First-principles data

Within HSE06 ΔSCF on r²SCAN+rVV10 geometries, a C atom (in C5H9O2; bonded to 2 C and O) of reacted acetylacetone (enol) (turned into C5H9O2 (with H from the slab, on Si)) on Si(110), with one H on each top Si atom (coverage 0.80 per nm²) (remark: not checked against measurements; other products may be lower) is found to have a C 1s CLS (ref. C in gas-phase acacH, bonded to O and 2 C, heavy-neighbour distances 1.31, 1.38 and 1.49 Å) of -1.95 eV.
A C atom (bonded to 3 H and C) of intact adsorbed acetylacetone (enol) on bare Mo(110) slab (coverage 0.89 per nm²) was studied in r²SCAN ΔSCF on r²SCAN+rVV10 geometries (remark: not checked against measurements), where its core-level C 1s binding-energy shift (relative to C bonded to 3 H and C in gaseous Hacac, 1.50 Å from its heavy neighbour, after adding the adsorbate-free surface's work function) equals -1.22 eV, its initial-state part of the C 1s shift (relative to C bonded to 3 H and C in gaseous Hacac, 1.50 Å from its heavy neighbour, after adding the adsorbate-free surface's work function) equals 1.59 eV and its final-state (screening) part of the C 1s shift (relative to C bonded to 3 H and C in gaseous Hacac, 1.50 Å from its heavy neighbour, after adding the adsorbate-free surface's work function) equals -2.81 eV.
Within PBEsol ΔSCF on r²SCAN+rVV10 geometries, a C atom (in C13H17HfO4; bonded to H, 2 C and Hf; C-C 1.48 to 1.54 Å, C-Hf 2.29 Å) of the adsorbed product of the step O-Hf(MeCp)2(OMe)* + O3 → O-Hf(MeCp)(OMe)(MeCpO3)* (earlier: Hf(MeCp)2Me(OMe) binds at O-H and loses Me as CH4) on α-cristobalite SiO2(101) with 4.9 single silanols per nm² (coverage 0.61 per nm²) (remark: not checked against measurements; the product may have lower forms) is found to have a core-level C 1s binding-energy shift (relative to C bonded to H, 2 C and Hf in gaseous Hf(MeCp)2Me(OMe), 1.42, 1.42 and 2.50 Å from its heavy neighbours) of -0.52 eV.
A C atom (in C4H9S; bonded to 2 H, C and S) of reacted BuSH (split into C4H9S (on W) and H (on W)) on bare W(110) slab (coverage 0.88 per nm²) was studied in RPBE ΔSCF on r²SCAN+rVV10 geometries (remark: not checked against measurements; other products may be lower), where its core-level C 1s binding-energy shift (relative to C bonded to 2 H, C and S in gaseous BuSH, after adding the adsorbate-free surface's work function) equals -1.60 eV.
Within PBEsol ΔSCF on r²SCAN+rVV10 geometries, a C atom (in C9H24HfN3; bonded to 3 H and C; C-C 1.53 Å; one of 2 alike) of the adsorbed product of the step Hf(NEtMe)4 → Hf(NEtMe)3* + NEtMe* on bare monoclinic HfO2(-111) (coverage 0.76 per nm²) (remark: not checked against measurements; the product may have lower forms) is found to have a C 1s XPS chemical shift with respect to C bonded to 3 H and one C in gaseous tetrakis(ethylmethylamido)hafnium of 0.17 eV.
Within PBEsol ΔSCF on r²SCAN+rVV10 geometries, a C atom (bonded to H and 2 C, and to Al of the surface) of intact adsorbed thiophene on bare α-Al2O3(0001) (coverage 0.73 per nm²) (remark: not checked against measurements) is found to have a core-level C 1s binding-energy shift (relative to C bonded to H and 2 C in gaseous thiophene) of 0.24 eV.
A C atom (in C2H4; bonded to 2 H and C, and to 2 Ru of the surface; one of 2 alike) of the adsorbed product of the step Et* → CH2=CH2* + H* (earlier: Et is adsorbed alone) on bare Ru(0001) slab (coverage 0.99 per nm²) was studied in PBEsol ΔSCF on r²SCAN+rVV10 geometries (remark: not checked against measurements; the product may have lower forms), where its C 1s binding energy shift with respect to C bound to 3 H and another C in gaseous C2H6 (adsorbate-free surface's work function added) equals -1.17 eV.
A C atom (bonded to 3 H and Al; one of 2 alike) of intact adsorbed AlMe2Cl on clean amorphous InGaZnO4 surface (coverage 0.86 per nm²) was studied in r²SCAN ΔSCF on r²SCAN+rVV10 geometries (remark: not checked against measurements; one small patch, and a learned potential made the glass; at best metastable, as a reacted form is lower), where its ΔEB(C 1s) relative to gaseous Me2AlCl (reference C bound to 3 H and Al) equals -0.91 eV, its initial-state part of the C 1s shift (relative to C bonded to 3 H and Al in gaseous AlMe2Cl) equals -0.04 eV and its final-state (screening) part of the C 1s shift (relative to C bonded to 3 H and Al in gaseous AlMe2Cl) equals -0.87 eV.
Within r²SCAN ΔSCF on r²SCAN+rVV10 geometries, a C atom (in CH3; bonded to 3 H, and to 3 Cu of the surface) of reacted ZnMe2 (split into CH3Zn (on Cu) and CH3 (on Cu)) on bare Cu(111) slab (coverage 1.14 per nm²) (remark: not checked against measurements; other products may be lower) is found to have a core-level C 1s binding-energy shift (relative to C bonded to 3 H and Zn in gaseous ZnMe2, after adding the adsorbate-free surface's work function) of -1.12 eV, an initial-state part of the C 1s shift (relative to C bonded to 3 H and Zn in gaseous ZnMe2, after adding the adsorbate-free surface's work function) of 2.02 eV and a final-state (screening) part of the C 1s shift (relative to C bonded to 3 H and Zn in gaseous ZnMe2, after adding the adsorbate-free surface's work function) of -3.14 eV.
A C atom (bonded to H and 2 C, and to Ir of the surface; C-C 1.49 to 1.54 Å, C-surface Ir 2.10 Å) of intact adsorbed pyrrole on Ir(111), with a quarter layer of O in fcc hollows (2×2) (coverage 0.98 per nm²) was studied in RPBE ΔSCF on r²SCAN+rVV10 geometries (remark: not checked against measurements; a bond of the surface opens), where its core-level C 1s binding-energy shift (relative to C bonded to H and 2 C in gaseous pyrrole, after adding the adsorbate-free surface's work function) equals -0.63 eV.
Within PBEsol ΔSCF on r²SCAN+rVV10 geometries, a C atom (in CH3; bonded to 3 H, and to N of the surface) of reacted CH2 (turned into CH3 (with H from the slab, on N)) on (0001)-oriented β-Si3N4 with surface concentrations of 6.0 × 10¹⁴ NH2/cm² and 6.0 × 10¹⁴ NH/cm² (coverage 0.67 per nm²) (remark: not checked against measurements; other products may be lower) is found to have a C 1s core-level shift with respect to C bound to 4 H atoms in gaseous CH4 of -1.04 eV.
Within PBEsol ΔSCF on r²SCAN+rVV10 geometries, a C atom (bonded to 3 H and C) of intact adsorbed BuSH on bare TiN(100) (coverage 0.86 per nm²) (remark: not checked against measurements; the hole is probably overscreened in this small cell) is found to have a core-level C 1s binding-energy shift (relative to C bonded to 3 H and C in gaseous BuSH, after adding the adsorbate-free surface's work function) of -1.68 eV.